Simulation summary

formula & symmetry & case & theory & remark & result \\
\hline
SiF(CH$_3$)$_3$(ads) → SiF(CH$_3$)$_2$(ads) + CH$_3$(ads) on Pt(111) & - & - & rev-vdW-DF2 & - & transition-state Si–C bond length for the bond being broken 2.35 Å; rigid-slab imaginary frequency at the first-order saddle point, given as a positive number 78 cm⁻¹; net atomic Bader charges summed over the adsorbate in the transition state 0.46 e; zero-point energy correction to the forward activation energy 0.00 eV \\
Rh(C$_2$H$_4$)$_2$(ads) → Rh(C$_2$H$_4$)(ads) + C$_2$H$_4$(ads) on Rh(100) & - & - & r2SCAN+rVV10//rev-vdW-DF2 & this method puts whole depositions too far uphill & reaction energy for separately adsorbed reactants and products 0.04 eV \\
rhombohedral perovskite AlLaO$_3$ & - & complex formed by a N atom occupying an O lattice site and a N atom occupying an O lattice site, charge 0, C1 symmetry, local vibrational mode: the only one found about its light atoms & r²SCAN & its lab check passed, but had no case like this & harmonic vibrational frequency 820 cm⁻¹; harmonic wavenumber ν̃ with both of the defect's nitrogen-14 atoms replaced by nitrogen-15 813 cm⁻¹ \\
wurtzite GaN & P63mc & Sc on Ga's site next to interstitial N, charge +2, Cs symmetry, local vibrational mode: the highest of 3, mainly a stretch of N-N & r²SCAN & - & fraction of the mode's kinetic energy localized on the defect's N atom 0.50; fraction of the mode's kinetic energy on one N atom 1.18 Å from the defect N atom 0.50; angle of the mode eigenvector to the crystallographic c axis at the defect's nitrogen atom 90 degrees \\
the aqueous oxidation of the Si-As bond of SiF3-AsH2 (a cluster model of arsenic-doped silicon) by peracetic acid & - & 3 further explicit waters, etchant at 1 mol/L, multistep oxidation & r2SCAN-D4/SMD//B3LYP-D4 & this method missed its lab check; the change with temperature is unreliable & log10 of the per-bond transition state theory rate in s⁻¹ at 80 °C in 1 M etchant 6.5 \\
RhCl3 adsorbed on Al/Rh-terminated RhAl(110) precovered with 7.9 CH3 per nm² & - & 1.01 nm² cell & rev-vdW-DF2 & this method missed its lab check on clean surfaces; an adsorbed state may be short-lived; it may split as it lands & ΔE$_{ads}$ relative to the clean surface (positive = weaker adsorption) 2.64 eV \\
B$_2$Hf & #191 & Ir in solid solution, chemical potentials bounded by the elemental phases or spontaneous vacancy formation, competing compounds not considered & r²SCAN & this method missed its lab check; may not be converged with the cell's size; this route is in doubt & equilibrium E$_a$ for Hf-vacancy-assisted diffusion from the ground-state site, Hf-rich 11.56 eV; activation energy for Hf-vacancy-mediated diffusion at equilibrium under B-rich conditions, referenced to the most stable site 5.89 eV \\
reaction Ti(CH3)2Cp2* → Ti(cyclo[CCHCHCHCH])(CH3)2(Cp)* + H* on Si-terminated C54-TiSi2(111) precovered with 8.8 Cl per nm² & - & slab cell with a surface area of 1.82 nm² & harmonic transition-state theory on optB88-vdW//rev-vdW-DF2 & the same calculation in rev-vdW-DF2 missed its lab check on clean surfaces' barriers; the surface itself rearranges; the layer rearranges into a lower form than its reference; the barrier may be far too high, as the path may not begin at the reactant's lowest pose; counts from the reactant's rearranged layer; the top may be too high, as its layer is in a higher form than the reactant's; may include a further rebuilding of the surface; may be too fast, as any rise to the separated fragments isn't counted & 200 °C forward rate constant, log10(k/s⁻¹) -15.5; 300 °C forward rate constant, log10(k/s⁻¹) -10.4; 400 °C forward rate constant, log10(k/s⁻¹) -6.8 \\
CH$_3$CH(CH$_3$)OH/Ru(0001) precovered with dmpd at a density of 1.3 nm⁻² & - & 1.59 nm² cell, dmpd: 2,4-dimethylpentadienyl & rev-vdW-DF2 & this method missed its lab check on clean surfaces & adsorption energy (negative values indicate binding) -0.76 eV \\
bare TiN(100) surface & - & C atom (in C9H21O3Ti; bonded to 3 H and C; one of 6 alike) of the adsorbed product of the step Ti(OiPr)4 → Ti(OiPr)3* + OiPr*, adsorbed at a surface density of 0.86 × 10¹⁴ per cm² & RPBE ΔSCF on r2SCAN+rVV10 geometries & its lab check passed, but had no case like this; not fully relaxed in its magnetic state; the product may have lower forms; the hole is probably overscreened in this small cell & C 1s BE (vs. E$_F$, one-point calibration to experiment) 286.11 eV \\
MoS2 & P63/mmc & 2H polytype, in tension along [0001], other stresses relaxed & r2SCAN+rVV10 & - & Mo-S bond length (most elongated bond of this type) under a tensile strain of 10% 2.405 Å; Mo-S bond length (most elongated bond of this type) under a tensile strain of 11.3% 2.405 Å; Mo-S bond length (most elongated bond of this type) under a tensile strain of 11.9% 2.405 Å; Mo-S bond length (most elongated bond of this type) under a tensile strain of 12.5% 2.405 Å; Mo-S bond length (most elongated bond of this type) under a tensile strain of 13.1% 2.405 Å; Mo-S bond length (most elongated bond of this type) under a tensile strain of 13.8% 2.405 Å \\
amorphous In-Ga-Zn oxide (In:Ga:Zn = 2:3:1) & - & In atom (bonded to 5 O and 1 H; to 6 O without the defect; 2.06 Å from the defect) at interstitial H (charge -1; as H on metal; nearest metals In at 1.8 Å, In at 2.1 Å, Ga at 2.7 Å, Ga at 2.8 Å and In at 3.2 Å) & r²SCAN & such values missed their lab check, which had only other elements; a learned potential made the glass; the structure isn't a minimum in HSE06; usually not the lowest form at this charge; includes a lasting rearrangement of the glass & ¹¹⁵In quadrupole coupling C_Q (eQV_zz/h) 190 MHz; EFG tensor asymmetry 0.83 \\
β-Si$_3$N$_4$(0001) with 6.0 NH$_2$ and 6.0 NH per nm², after adding 5.3 HCl per nm² & - & one impact of a neutral 50 eV Ar atom, at normal incidence onto a 0 K slab, aimed 0.1 Å from the highest Si, flight line 1.22 Å from H (height 4.1 Å above the top) and 0.33 Å from H (height 3.1 Å above the top) & r2SCAN molecular dynamics & the total energy wasn't well conserved; one trajectory, not a mean & end-of-run kinetic energy of the non-escaping atoms at t = 392 fs 13.63 eV; final ΔE$_{pot}$ (t = 392 fs) 13.19 eV; accumulated damping loss E$_{damp}$ to the surrounding solid at the last time step (t = 392 fs) 18.87 eV \\
Si-I & - & complex formed by Mn in an interstitial position and a substitutional Ga impurity, charge +1, spin 5/2, about C3v symmetry, nucleus: Si with 4 Si at 2.34 to 2.42 Å and 1 Mn at 2.52 Å, 2.52 Å from the atom with the most spin, mean of 3 alike & PBEsol on HSE06 geometries & the isotropic part lacks core polarization & ²⁹Si a$_{iso}$ 3.09 MHz; anisotropic ²⁹Si hyperfine constant b (A∥ = a + 2b) 1.02 MHz \\
4H-CSi & - & complex formed by a Si-site vacancy and an As atom occupying a Si lattice site, hk configuration on the Si sublattice, M = 2 μB (q = +1) and 3 μB (q = 0), metastable geometry in the +1 charge state & HISS & the same atoms are lower as another defect; may be a broken-symmetry spin state; the spin is unsure; such values missed their lab check & FWHM at 0 K of the luminescence from electron capture by a centre of charge +1 0.32 eV; 0 K emission peak width (FWHM) for capture of a VBM hole by the 0 charge state 0.37 eV \\
amorphous In-Zn mixed oxide with a molar In-to-Zn ratio of 1:3 & - & O atom (neighbours Zn at 1.92 Å (which has 4 O), Zn at 1.95 Å (3 O), Zn at 1.98 Å (4 O), Zn at 2.05 Å (4 O); 2.71 Å from the defect) at an O vacancy (charge 0; the missing O was bonded to 1 In and 3 Zn; nearest metals Zn at 1.5 Å, Zn at 1.5 Å, In at 2.1 Å, Zn at 2.5 Å and Zn at 3.0 Å) & HSE06 ΔSCF on r2SCAN geometries & not checked against measurements; a learned potential made the glass; it may ionize in a larger cell & ΔE$_B$(O 1s) with respect to the pristine-film O average -0.22 eV \\